Calculated properties

## GeSi9 (Cm), neutral Si vacancy (site 9 of 9), 30-atom cell, Si-rich
GGA-PBE results
remark: doubtful: it includes the strain energy of another functional's geometry
formation energy: 3.33 eV

## L12 Pd$_{3}$Au, neutral gold vacancy (V$_{\mathrm{Au}}$), gold-rich, 32 atoms/cell
DFT-LDA results
remark: doubtful: it includes the strain energy of another functional's geometry
formation energy: 2.36 eV

## Sr$_{2}$ZrTiO$_{6}$ (I4/m, No. 87), neutral zirconium vacancy (V$_{\mathrm{Zr}}$), 40-atom host supercell, chemical potentials taken from the elemental phases
r²SCAN results
formation energy: 16.61 eV

## ordered Zr$_{0.5}$Ti$_{0.5}$Si (P2$_{1}$/m, No. 11), neutral silicon vacancy (V$_{\mathrm{Si}}$) (next to 2 Si, 3 Ti and 4 Zr), 32-atom host supercell, chemical potentials taken from the elemental phases
PET-MAD-S 1.6 (machine-learned potential) results
formation energy: 2.39 eV